Computed values

Calculations on an In atom (bonded to 5 O and 1 H; to 5 O without the defect; 2.08 Å from the defect) at an O vacancy holding one H (charge -1; as H on metal; the missing O was bonded to 3 In and 1 Zn; nearest metals In at 2.0 Å, In at 2.0 Å, Zn at 2.3 Å, In at 2.7 Å and Zn at 3.2 Å) in In-Ga-Zn oxide (amorphous, 4:2:3 metal atomic ratio) with DFT (r2SCAN) (remark: not checked against measurements; a learned potential made the glass; it may ionize in a larger cell; metals trap two of the electrons, and in HSE06 such forms are almost never as stable as charge +1; without the cell's charged background, about 0.2 eV higher per unit of positive charge; with the core hole its sign may differ) yield an In 1s BE shift (initial state only) vs. mean In BE of the defect-free film of -0.42 eV and an initial-state contribution to the In 1s binding energy shift, referenced to the same atom with no defect present of -0.20 eV. With DFT (r2SCAN), we obtain for an In atom (neighbours O at 2.07, 2.09, 2.14 and 2.24 Å; H at 1.80 Å; nearest metal Zn at 2.92 Å; 1.8 Å from the defect) at interstitial H (charge -1; as H on metal; nearest metals In at 1.8 Å, In at 1.9 Å, Zn at 2.8 Å, Ga at 2.9 Å and Zn at 3.2 Å) in In-Ga-Zn oxide (amorphous, 5:1:3 metal atomic ratio) (remark: not checked against measurements; a learned potential made the glass; usually not the lowest form at this charge; without the cell's charged background, about 0.2 eV higher per unit of positive charge; with the core hole its sign may differ) an In 1s BE shift (initial state only) vs. mean In BE of the defect-free film of 0.04 eV and an initial-state contribution to the In 1s binding energy shift, referenced to the same atom with no defect present of -0.01 eV.